Calculations on a free-standing (-111) slab of monoclinic (P21/c) Hf0.5Zr0.5O2 with 6 cation layers (alternate Hf and Zr planes, no passivation, 2 Sm for Hf and 1 V_O per 44 Å² of cell area, dopants in the innermost layers) with LDA on r2SCAN+rVV10 geometries (remark: not checked against measurements) yield a solution energy (taking up bixbyite Sm2O3 and giving off monoclinic HfO2) of 0.666 eV per Sm and a magnitude of the change on doping in the vacuum-level step of 0.49 eV.
With PBEsol on r2SCAN+rVV10 geometries, we obtain for a free-standing rutile (P42/mnm) TiO2(110) slab with 6 cation layers (2x1 cell, bare film, Sm-doped at 2 Ti sites with 1 O vacancy, cell area 38 Å², dopants in the 2nd cation layer) (remark: not checked against measurements) a solution energy (taking up bixbyite Sm2O3 and giving off rutile TiO2) of 0.324 eV per Sm and a change on doping in the vacuum-level step (face near the dopants minus far face) of 0.31 eV.